Calculated properties

compound & symmetry & system & experiment & method & remark & result \\
\hline
PtGe2 & Pnnm & - & - & optPBE-vdW & - & electronic density of states near the Fermi level (within about 0.2 eV) 0.406 states/eV per atom \\
EuGe2-type BaSi2 & - & (10-10) biaxial strain, ε = +1.5% & - & HSEsol & - & electronic density of states near the Fermi level (within about 0.2 eV) 0.211 states/eV per atom; avg. Fermi velocity v_F 6.073 10⁵ m/s; strain energy E_s 3.968 meV/atom; average in-plane normal stress (+ tensile, − compressive) 1.669 GPa \\
ordered Si0.5Ge0.5 & I212121 & - & Si0.5Ge0.5 (alloy, amorphous): optical gap 1.43 eV (film, hydrogenated a-Si,Ge:H, about 50 at.% Ge, magnetron sputtered, Tauc plot) & LDA & - & computed bandgap 0.30 eV \\
CsRb2TaPo4 & I-42m & - & - & r²SCAN & - & cell parameter a 9.025 Å; unit-cell parameter c 9.413 Å; crystallographic density D_x 5.721 g/cc; mean NN distance 3.098 Å \\
Ti3ReNi2 & P4/mmm & - & - & LDA & - & formation energy -0.43 eV/atom \\
CaLa2AgAl3Ge2 & Amm2 & - & - & PBEsol & - & V/N 22.0 Å3/atom \\
Al3B2P3As2 & R3m & (0001) biaxial strain, ε = -0.75% & - & PBEsol & - & strain energy E_s 1.232 meV/atom; average in-plane normal stress (+ tensile, − compressive) -1.508 GPa \\
PdPt5Ag2 & Immm & under uniaxial strain of -0.8% in the [001] direction & - & PET-OMat-S (machine-learned potential) & without LO-TO splitting & top zone-centre optical mode 209 cm⁻¹ \\
Pt2MgGa & P4/mmm & - & - & r²SCAN & doubtful & avg. Fermi velocity v_F 8.060 10⁵ m/s \\
KNO2 & Cm & - & formation enthalpy -370.2 kJ/mol (monoclinic, 298 K) & MACE-MPA-0 (machine-learned potential) & - & formation energy -1.11 eV/atom \\
Zr4AlC2P & P-6m2 & - & - & r²SCAN & - & formation energy -1.01 eV/atom \\
Cu2CdSiS2Te2 & C2 & under uniaxial strain of -1% in the [001] direction & - & r²SCAN & - & strain energy E_s 0.350 meV/atom; uniaxial stress σ (positive in tension) -0.478 GPa \\